Simulation summary

[r2SCAN, initial state alone] La3AlO6 (Cmc21), element: O: mean initial-state estimate of the O 1s binding energy = 525.89 eV, range of the initial-state estimates of O 1s over the sites = 0.26 eV
[r2SCAN, initial state alone] orthorhombic La₂PdO₄ (Cmce, #64), element: O: mean initial-state estimate of the O 1s binding energy = 527.15 eV, range of the initial-state estimates of O 1s over the sites = 1.56 eV
[r2SCAN, initial state alone] Ba₅V₃O₁₂F apatite, element: O: mean initial-state estimate of the O 1s binding energy = 526.13 eV, range of the initial-state estimates of O 1s over the sites = 0.08 eV
[r2SCAN, initial state alone] triclinic Rb₂In₂B₂P₄O₁₆(OH)₂ (P1̄, #2), element: O: mean initial-state estimate of the O 1s binding energy = 526.57 eV, range of the initial-state estimates of O 1s over the sites = 1.03 eV
[r2SCAN, initial state alone] orthorhombic YAlGeO₅ (Pbam, #55), element: O: mean initial-state estimate of the O 1s binding energy = 526.20 eV, range of the initial-state estimates of O 1s over the sites = 0.86 eV
[r2SCAN, initial state alone] monoclinic Mg₃Al₁₄O₂₄ (Cm, #8), element: O: mean initial-state estimate of the O 1s binding energy = 526.49 eV, range of the initial-state estimates of O 1s over the sites = 2.16 eV
[r2SCAN, initial state alone] hexagonal Ba₅Nb₃O₁₂F (P6₃/m, #176), element: O: mean initial-state estimate of the O 1s binding energy = 525.88 eV, range of the initial-state estimates of O 1s over the sites = 0.13 eV
[r2SCAN, initial state alone] monoclinic FeTi₂O₂(PO₄)₂ (P2₁/c, #14), element: O: mean initial-state estimate of the O 1s binding energy = 529.38 eV, range of the initial-state estimates of O 1s over the sites = 0.62 eV